With RPBE on r²SCAN geometries, we obtain for Re on Zr's site in ZrSi2 (Cmcm) (rich limits set by the pure elements or spontaneous vacancies, ignoring other compounds) (remark: not checked against measurements) a solution energy of Re under Zr-rich conditions, relative to bulk Re of 2.99 eV and a solution energy of Re under Si-rich conditions, relative to bulk Re of 1.33 eV.